crystal  case  functional  remark  result
bare, unpassivated (001) surface of the C54 polymorph of TiSi₂  Si atom (bonded to H and 3 C) of intact adsorbed SiHMe3, areal coverage of 0.64 per square nanometer  RPBE ΔSCF on r2SCAN+rVV10 geometries  not checked against measurements; the thin slab distorts; the surface is metastable, as it has a lower form; at best metastable, as a reacted form is lower  core-level Si 2p3/2 binding-energy shift (relative to Si bonded to H and 3 C in gaseous SiHMe3, after adding the adsorbate-free surface's work function) -1.00 eV
bare amorphous InGaZnO4  Si atom (bonded to 4 Cl, and to O of the surface) of intact adsorbed SiCl4, coverage 0.86 per nm²  r2SCAN ΔSCF on r2SCAN+rVV10 geometries  not checked against measurements; one small patch, and a learned potential made the glass; at best metastable, as a reacted form is lower  core-level Si 2p3/2 binding-energy shift (relative to Si bonded to 4 Cl in gaseous SiCl4) -0.89 eV; initial-state part of the Si 2p3/2 shift (relative to Si bonded to 4 Cl in gaseous SiCl4) 0.47 eV; final-state (screening) part of the Si 2p3/2 shift (relative to Si bonded to 4 Cl in gaseous SiCl4) -1.36 eV
bare, unpassivated (1̄11) surface of the monoclinic polymorph of HfO₂  Si atom (in F3Si; bonded to 3 F, and to O of the surface) of reacted SiF4 (split into F3Si (on Hf and O) and F (on Hf)), areal coverage of 0.76 per square nanometer  HSE06 ΔSCF on r2SCAN+rVV10 geometries  not checked against measurements; other products may be lower  core-level Si 2p3/2 binding-energy shift (relative to Si bonded to 4 F in gaseous SiF4) -2.17 eV
clean (100) surface of silicon with p(2×2) ordering of buckled dimers  Si atom (bonded to 4 O) of intact adsorbed Si(OEt)4, areal coverage of 0.85 per square nanometer  PBEsol ΔSCF on r2SCAN+rVV10 geometries  not checked against measurements; at best metastable, as a reacted form is lower  core-level Si 2p3/2 binding-energy shift (relative to Si bonded to 4 O in gaseous Si(OEt)4) 0.78 eV
(101)-oriented α-cristobalite SiO₂ with a single-silanol surface concentration of 4.9 × 10¹⁴ cm⁻²  Si atom (in C3H10NOSi; bonded to O, N and C, and to O of the surface) of the adsorbed product of the step O-SiMe2(NMe2)* + H2O → O-SiMe(NMe2)(OH)* + CH4 (earlier: SiMe2(NMe2)2 binds at O-H and loses NMe2 as HNMe2), areal coverage of 0.61 per square nanometer  PBEsol ΔSCF on r2SCAN+rVV10 geometries  not checked against measurements; the product may have lower forms  core-level Si 2p3/2 binding-energy shift (relative to Si bonded to 2 N and 2 C in gaseous SiMe2(NMe2)2) 1.45 eV
Ru(0001) (clean surface)  Si atom (bonded to F and 3 C) of intact adsorbed SiMe3F, areal coverage of 0.99 per square nanometer  r2SCAN ΔSCF on r2SCAN+rVV10 geometries  not checked against measurements; at best metastable, as a reacted form is lower; the hole is probably overscreened in this small cell  core-level Si 2p3/2 binding-energy shift (relative to Si bonded to F and 3 C in gaseous SiMe3F, after adding the adsorbate-free surface's work function) -0.44 eV; final-state (screening) part of the Si 2p3/2 shift (relative to Si bonded to F and 3 C in gaseous SiMe3F, after adding the adsorbate-free surface's work function) -1.72 eV
(0001) surface of β-Si₃N₄ with NH₂ and NH coverages of 6.0 and 6.0 nm⁻²  Si atom (bonded to 2 Cl, and to N of the surface) of intact adsorbed SiCl2, areal coverage of 0.67 per square nanometer  r2SCAN ΔSCF on r2SCAN+rVV10 geometries  not checked against measurements; at best metastable, as a reacted form is lower  core-level Si 2p3/2 binding-energy shift (relative to Si bonded to 2 Cl in gaseous SiCl2) -3.99 eV; initial-state part of the Si 2p3/2 shift (relative to Si bonded to 2 Cl in gaseous SiCl2) -2.51 eV; final-state (screening) part of the Si 2p3/2 shift (relative to Si bonded to 2 Cl in gaseous SiCl2) -1.48 eV
bare, unpassivated (110) RuAl  Si atom (bonded to 4 F, and to 2 Ru of the surface) of intact adsorbed SiF4, areal coverage of 1.00 per square nanometer  r2SCAN ΔSCF on r2SCAN+rVV10 geometries  not checked against measurements; partly dissociated, with a bond stretched by over 18%; at best metastable, as a reacted form is lower  core-level Si 2p3/2 binding-energy shift (relative to Si bonded to 4 F in gaseous SiF4, after adding the adsorbate-free surface's work function) -5.25 eV; initial-state part of the Si 2p3/2 shift (relative to Si bonded to 4 F in gaseous SiF4, after adding the adsorbate-free surface's work function) -1.17 eV; final-state (screening) part of the Si 2p3/2 shift (relative to Si bonded to 4 F in gaseous SiF4, after adding the adsorbate-free surface's work function) -4.08 eV
W(110) (clean surface)  Si atom (in C3H9Si; bonded to 3 C, and to 3 W of the surface) of reacted SiHMe3 (split into C3H9Si (on W) and H (on W)), areal coverage of 0.88 per square nanometer  r2SCAN ΔSCF on r2SCAN+rVV10 geometries  not checked against measurements; other products may be lower  core-level Si 2p3/2 binding-energy shift (relative to Si bonded to H and 3 C in gaseous SiHMe3, after adding the adsorbate-free surface's work function) -1.20 eV; initial-state part of the Si 2p3/2 shift (relative to Si bonded to H and 3 C in gaseous SiHMe3, after adding the adsorbate-free surface's work function) 1.66 eV; final-state (screening) part of the Si 2p3/2 shift (relative to Si bonded to H and 3 C in gaseous SiHMe3, after adding the adsorbate-free surface's work function) -2.86 eV
bare, unpassivated (100) TiN  Si atom (bonded to 3 H and N; one of 2 alike) of intact adsorbed trisilylamine, areal coverage of 0.86 per square nanometer  PBEsol ΔSCF on r2SCAN+rVV10 geometries  not checked against measurements; at best metastable, as a reacted form is lower  core-level Si 2p3/2 binding-energy shift (relative to Si bonded to 3 H and N in gaseous SiH3(NSi2H6), after adding the adsorbate-free surface's work function) -2.22 eV
Al(111) (clean surface)  Si atom (bonded to N and 3 C) of intact adsorbed SiMe3(NMe2), areal coverage of 0.91 per square nanometer  r2SCAN ΔSCF on r2SCAN+rVV10 geometries  not checked against measurements; the hole is probably overscreened in this small cell  core-level Si 2p3/2 binding-energy shift (relative to Si bonded to N and 3 C in gaseous SiMe3(NMe2), after adding the adsorbate-free surface's work function) 0.15 eV; final-state (screening) part of the Si 2p3/2 shift (relative to Si bonded to N and 3 C in gaseous SiMe3(NMe2), after adding the adsorbate-free surface's work function) -1.61 eV
(2×2)-O_fcc/Ir(111) at θ_O = 0.25  Si atom (bonded to 2 N and 2 C) of intact adsorbed SiMe2(NMe2)2, areal coverage of 0.98 per square nanometer  r2SCAN ΔSCF on r2SCAN+rVV10 geometries  not checked against measurements; the hole is probably overscreened in this small cell  core-level Si 2p3/2 binding-energy shift (relative to Si bonded to 2 N and 2 C in gaseous SiMe2(NMe2)2, after adding the adsorbate-free surface's work function) 0.71 eV; final-state (screening) part of the Si 2p3/2 shift (relative to Si bonded to 2 N and 2 C in gaseous SiMe2(NMe2)2, after adding the adsorbate-free surface's work function) -1.66 eV
bare NiAl(110)  Si atom (bonded to H and N, and to 2 Ni of the surface) of intact adsorbed SiH3(NEt2), coverage 1.08 per nm²  r2SCAN ΔSCF on r2SCAN+rVV10 geometries  not checked against measurements  core-level Si 2p3/2 binding-energy shift (relative to Si bonded to 3 H and N in gaseous SiH3(NEt2), after adding the adsorbate-free surface's work function) -1.05 eV; initial-state part of the Si 2p3/2 shift (relative to Si bonded to 3 H and N in gaseous SiH3(NEt2), after adding the adsorbate-free surface's work function) 2.05 eV; final-state (screening) part of the Si 2p3/2 shift (relative to Si bonded to 3 H and N in gaseous SiH3(NEt2), after adding the adsorbate-free surface's work function) -3.10 eV
Mo(110) with one threefold-site O atom per two top-layer Mo atoms (2×1 periodicity)  Si atom (in Cl2HSi; bonded to H and 2 Cl, and to O of the surface) of reacted SiHCl3 (split into Cl2HSi (on O) and Cl (on Mo)), areal coverage of 0.89 per square nanometer  RPBE ΔSCF on r2SCAN+rVV10 geometries  not checked against measurements; other products may be lower  core-level Si 2p3/2 binding-energy shift (relative to Si bonded to H and 3 Cl in gaseous SiHCl3, after adding the adsorbate-free surface's work function) -1.71 eV
amorphous Al₂O₃ with 7.2 OH groups/nm²  Si atom (bonded to O and 3 C) of intact adsorbed SiMe3(OH), areal coverage of 0.90 per square nanometer  PBEsol ΔSCF on r2SCAN+rVV10 geometries  not checked against measurements; one small patch, and a learned potential made the glass; the surface is metastable, as it has a lower form  core-level Si 2p3/2 binding-energy shift (relative to Si bonded to O and 3 C in gaseous SiMe3(OH)) 0.54 eV
clean, distorted cubic TaN(100) surface  Si atom (bonded to N and 3 C; one of 2 alike) of intact adsorbed SiMe3(NHSiMe3), areal coverage of 0.65 per square nanometer  PBEsol ΔSCF on r2SCAN+rVV10 geometries  not checked against measurements; the thin slab distorts; the surface is metastable, as it has a lower form; the slab is probably too thin, so it may be 0.4 eV off; at best metastable, as a reacted form is lower; the hole is probably overscreened in this small cell  core-level Si 2p3/2 binding-energy shift (relative to Si bonded to N and 3 C in gaseous SiMe3(NHSiMe3), after adding the adsorbate-free surface's work function) -0.11 eV
bare Cu(111)  Si atom (in C2H6ClSi; bonded to 2 C and Cl, and to 3 Cu of the surface) of reacted SiMe2Cl2 (split into C2H6ClSi (on Cu) and Cl (on Cu)), coverage 1.14 per nm²  r2SCAN ΔSCF on r2SCAN+rVV10 geometries  not checked against measurements; other products may be lower  core-level Si 2p3/2 binding-energy shift (relative to Si bonded to 2 C and 2 Cl in gaseous SiMe2Cl2, after adding the adsorbate-free surface's work function) -2.87 eV; initial-state part of the Si 2p3/2 shift (relative to Si bonded to 2 C and 2 Cl in gaseous SiMe2Cl2, after adding the adsorbate-free surface's work function) -0.05 eV; final-state (screening) part of the Si 2p3/2 shift (relative to Si bonded to 2 C and 2 Cl in gaseous SiMe2Cl2, after adding the adsorbate-free surface's work function) -2.82 eV
bare NiSi(010), in the setting Pnma, whose b is the shortest axis  Si atom (in SiH; bonded to H, and to 4 Ni and Si of the surface) of reacted SiH2 (split into SiH (on Ni and Si) and H (on Ni)), coverage 0.89 per nm²  r2SCAN ΔSCF on r2SCAN+rVV10 geometries  not checked against measurements; the thin slab distorts; the surface is metastable, as it has a lower form; other products may be lower  core-level Si 2p3/2 binding-energy shift (relative to Si bonded to 2 H in gaseous SiH2, after adding the adsorbate-free surface's work function) -3.82 eV; initial-state part of the Si 2p3/2 shift (relative to Si bonded to 2 H in gaseous SiH2, after adding the adsorbate-free surface's work function) 0.50 eV; final-state (screening) part of the Si 2p3/2 shift (relative to Si bonded to 2 H in gaseous SiH2, after adding the adsorbate-free surface's work function) -4.32 eV
bare Rh(111)  Si atom (in CH3Cl2Si; bonded to C and 2 Cl, and to Rh of the surface) of reacted SiMeCl3 (split into CH3Cl2Si (on Rh) and Cl (on Rh)), coverage 1.01 per nm²  r2SCAN ΔSCF on r2SCAN+rVV10 geometries  not checked against measurements; other products may be lower  core-level Si 2p3/2 binding-energy shift (relative to Si bonded to C and 3 Cl in gaseous SiMeCl3, after adding the adsorbate-free surface's work function) -3.13 eV; initial-state part of the Si 2p3/2 shift (relative to Si bonded to C and 3 Cl in gaseous SiMeCl3, after adding the adsorbate-free surface's work function) -0.37 eV; final-state (screening) part of the Si 2p3/2 shift (relative to Si bonded to C and 3 Cl in gaseous SiMeCl3, after adding the adsorbate-free surface's work function) -2.76 eV